Computed values

With DFT (LDA), we obtain for La4Ru4AlGa (space group C2) a DOS within ~0.2 eV of EF of 0.522 states/eV per atom.
With vdW-DF-C09, we obtain for TaNbPt3 (space group P4mm) a DOS within ~0.2 eV of EF of 0.567 states/eV per atom.
Calculations on V2S3Se (space group P3m1, #156) (at the lattice parameters of Cr2S3Se) with vdW-DF-cx yield a DOS within ~0.2 eV of EF of 0.746 states/eV per atom, a spin polarisation near the Fermi level of -5.04 % and a maximum atom-resolved spin moment of 0.567 μ_B.
With DFT-PBEsol, we obtain for Au4CoRu4 (space group I4/mmm, #139) a DOS within ~0.2 eV of EF of 1.230 states/eV per atom, a spin polarisation near the Fermi level of -29.26 % and a maximum atom-resolved spin moment of 1.940 μ_B.
Calculations on ZrPtGa (space group P-62m) with r²SCAN+rVV10 yield a DOS within ~0.2 eV of EF of 0.234 states/eV per atom.
With DFT-PBEsol, we obtain for WPbF6 (space group I4/m, #87) a DOS within ~0.2 eV of EF of 1.905 states/eV per atom.
With DFT-PBEsol, we obtain for Mo5Ru4Nb (space group P4/mmm, #123) a DOS within ~0.2 eV of EF of 1.263 states/eV per atom.
With DFT-HSE06, we obtain for YbPt5 (space group Cm) (+2% biaxial strain in the (001) plane, other dimensions held) a DOS within ~0.2 eV of EF of 0.823 states/eV per atom.
With DFT-r2SCAN, we obtain for ZnNi3 (space group I4/mmm, #139) (remark: doubtful: the average over energy may be far from the value at the Fermi level itself, and can even change the other way) a DOS within ~0.2 eV of EF of 0.854 states/eV per atom.
Calculations on C49 zirconium disilicide with DFT (LDA) yield a DOS within ~0.2 eV of EF of 0.224 states/eV per atom.
Calculations on θ-TaN (space group P-6m2) (-3.6% biaxial strain in the (10-10) plane, other dimensions held) with DFT-PBEsol yield a DOS within ~0.2 eV of EF of 0.046 states/eV per atom, an elastic strain energy of 87.71 meV atom⁻¹ and a ⟨σ∥⟩ (tension positive) of -39.95 GPa.
Calculations on Al6ZnMgEu2 (space group C222, #21) ((100) plane strained biaxially by -1.5%) with DFT-r2SCAN yield a DOS within ~0.2 eV of EF of 0.600 states/eV per atom, a spin polarisation near the Fermi level of 55.17 %, a maximum atom-resolved spin moment of 6.880 μ_B, an elastic strain energy of 4.291 meV atom⁻¹ and a ⟨σ∥⟩ (tension positive) of -2.123 GPa.
With GAM, we obtain for TiMo5 (space group Cmmm) a DOS within ~0.2 eV of EF of 0.474 states/eV per atom.
Calculations on SnSb (tin antimonide) (space group R3m, #160) with mBEEF yield a DOS within ~0.2 eV of EF of 0.096 states/eV per atom.
With AM05, we obtain for HfLa2O2 (space group I4/mmm, #139) a DOS within ~0.2 eV of EF of 1.412 states/eV per atom.
With DFT-PBEsol, we obtain for Pt8Zr (space group I4/mmm) a DOS within ~0.2 eV of EF of 0.911 states/eV per atom.